Computed values

intermetallic Hf2ZrGa3Al6 (space group No. 69) was studied in HSE06, where its volume equals 17.3 Å³ per atom. BeZnSe2 (space group Pmn21) was studied in PET-OMAD-S (machine-learned potential), where its average lattice thermal conductivity at 300 K equals 17.28 W/(m K) and its orientation-averaged phonon thermal conductivity at 300 K for isotopically pure material equals 18.57 W/(m K). Mg2Ir3Zn3 (space group Amm2) was studied in r2SCAN, where its electron-phonon coupling constant λ equals 0.268 and its electronic MFP λe (T = 300 K) equals 11.21 nm. Within PBEsol, intermetallic HfTiZnCu (space group No. 99) (remark: without LO-TO splitting) is found to have an ω_max(Γ) of 261 cm⁻¹. Within HSE06, Ga2B4As3Sb3 (space group P3m1) (-1% biaxial strain in the (0001) plane) is found to have a volume of 18.4 Å³ per atom. Within MACE-MPA-0 (machine-learned potential), Sn7Se4Te3 (space group R3m) is found to have a volume of 29.7 Å³ per atom. RhAsSe (space group No. 198) was studied in LDA, where its computed minimum direct band gap equals 1.364 eV. Within r2SCAN+SOC, intermetallic TiTaNb2 (space group No. 47) is found to have a volume of 17.7 Å³ per atom.